Compound, Space group, System, Method, Result
KB5O7(OH)2·H2O, P21/c, -, r²SCAN+rVV10, shortest H–O distance 0.98 angstrom; shortest B–O distance 1.35 angstrom; shortest K–O distance 2.72 angstrom
Al4CuRh3, "Pmmm, #47", -, r2SCAN, shortest Cu–Al distance 2.57 angstrom; shortest Rh–Al distance 2.57 angstrom
gruzdevite (Hg3Cu6Sb4S12), -, recoil-free γ-ray resonance absorption by antimony-121, r2SCAN, average Mössbauer isomer shift (IS) referenced to InSb -3.40 mm/s
Cs3SrB2O6, "P-3m1, #164", -, r2SCAN, L* value 26; color coordinate a* -2; b* coordinate in CIELAB colour space -5; chroma in the CIE L*a*b* colour space 5
HfMn2Ba3O9, "P63/mmc, #194", -, HSE06, theoretical band gap Eg 3.9 eV
Zr2TiS6, C2/m, -, r²SCAN+rVV10 shifted to the HSE06 gap, theoretical optical absorption onset relative to Eg 0.34 eV; absorption threshold for vertical transitions at α = 10 μm⁻¹ 2.08 eV; direct optical absorption coefficient α at λ = 589 nm 11 per μm; photovoltaic efficiency limit of a 0.5 μm film from direct optical transitions 23.5 %
Y3Co2Au, P4/mmm, -, r2SCAN, avg. Bader vol. (Y) 15.8 Å³; avg. Bader vol. (Co) 23.9 Å³; avg. Bader vol. (Au) 29.1 Å³
Zn6FeMn, "P4/mmm, #123", -, r²SCAN + SOC, magnetic anisotropy constant K -0.47 MJ/m³; magnetocrystalline anisotropy (MCA) -0.16 meV per magnetic atom; spin contribution to the magnetization 0.59 T